Simulation summary

Within DFT (r2SCAN), Zn substituting for Ga (site 1 of 3) in In4Ga3AlSb8 (Pm) (1 in 6) is found to have a unit-cell edge length a of 7.751 Å, a b lattice parameter of 4.455 Å, a length of lattice vector c of 14.76 Å, an average distance from the dopant site to its 4 nearest neighbors of 2.656 Å and a change in cell volume per atom of -0.416 %.

Within DFT (r2SCAN), a Pb_{Nb} center in rhombohedral LiNbO3 (R3c) (1-in-8 replacement) is found to have a unit-cell edge length a of 5.158 Å, a length of lattice vector c of 14.01 Å, an average distance from the dopant site to its 6 nearest neighbors of 2.145 Å and a change in cell volume per atom of 1.664 %.